DFT results

HSE06 hybrid DFT predicts that Li3ErI6 (C2) (remark: 4f levels left out) has a theoretical direct gap Eg^dir of 4.25 eV and a theoretical band gap in the presence of spin-orbit coupling of 3.83 eV.
r2SCAN, from the optical spectrum predicts that HfTaC2 (I4_1/amd) has a conduction-electron plasma energy of 6.14 eV.
r2SCAN+rVV10 predicts that the (0001) facet of sulphotsumoite (Bi3Te2S) has a surface energy σ of 0.1 J m⁻².
AMSET without the carriers' screening of phonons (r2SCAN's bands fitted to HSE06's, with spin-orbit coupling) predicts that ZnInPS (R3m) has a fraction of electron scattering due to polar phonons in the pure crystal at 600 K of 98 %, a best-to-worst-axis S²σ ratio at 600 K from AMSET, at the electron concentration that maximizes the best-axis S²σ of 1.1, a maximum n-type power factor along the best axis at 600 K (AMSET) of 5.2 μW/(cm K²), an n-type electrical conductivity from AMSET at a carrier density of 10¹⁹ cm⁻³ and T = 600 K of 162 S/cm and an AMSET-calculated mobility at 600 K for an electron concentration of 10¹⁹ cm⁻³ of 101 cm² V⁻¹ s⁻¹.